DFT results

We ran rev-vdW-DF2//r²SCAN+rVV10 on the reaction GeH3Cl(g) → GeH3* + Cl* (dissociative adsorption; GeH3 goes to the Si rest atom and Cl to the Si adatom) at an adatom and the nearest rest atom (bare Si and bare Si) on clean Si(111)-(2×2) with adatoms (A = 1.54 nm² per surface cell) (remark: not checked against measurements) and found that its binding energy before reaction (negative if bound) is -0.34 eV and its product energy referenced to the separated reactants is -2.29 eV.

When the P-Al pair (P_Ge–Al_Ge) in alpha-quartz GeO2 in No. 152 (charge +1, spin 1/2, about C1 symmetry, nucleus: Al with 4 O at 1.69 to 1.85 Å, part of the defect, 1.85 Å from the atom with the most spin) is calculated with DD-PBE0 on HSE06 geometries (remark: HSE06, which gave the structure, may spread the hole too far; the isotropic part lacks core polarization), the ²⁷Al isotropic hyperfine coupling constant is -25.8 MHz and the ²⁷Al anisotropic hyperfine constant b (A∥ = a + 2b) is 1.19 MHz.